r²SCAN+rVV10 gives an N atom (in C4H12N2Sn, which has no bond to the surface; bonded to 2 C and Sn; one of 2 alike) of reacted Sn(NMe2)4 (split into C7H21N3Sn (with CH3 from the slab, with no bond to the surface) and C2H6N (on Si)) on α-cristobalite SiO2(101) with 4.9 Si-CH3 per nm² (coverage 0.61 per nm²) (remark: other products may be lower) a shortest bond length N-C of 1.44 Å, a longest bond length N-C of 1.45 Å, a bond length N-Sn of 2.09 Å and a height above the adsorbate-free surface's top heavy atom of 3.3 Å.